InBaI3 in No. 62
functional: r2SCAN
formation energy: -1.45 eV per atom

Cu2Y4Te3 in No. 164
functional: r2SCAN
formation energy: -1.12 eV per atom

Ba3ScRhAsO4 in P4/nmm
functional: r²SCAN+rVV10
formation energy: -2.69 eV per atom

ordered Mg0.2Zn0.8S in No. 156
functional: r2SCAN
formation energy: -1.08 eV per atom

Sr3SnO in P63/mmc
functional: r²SCAN+rVV10
formation energy: -1.73 eV per atom

Zn2PCl in No. 122
functional: r2SCAN
formation energy: -0.68 eV per atom

CoHPO3·H2O in No. 1
functional: r²SCAN+U+rVV10
formation energy: -1.42 eV per atom

HfOSe in No. 198
functional: r²SCAN+rVV10
formation energy: -2.66 eV per atom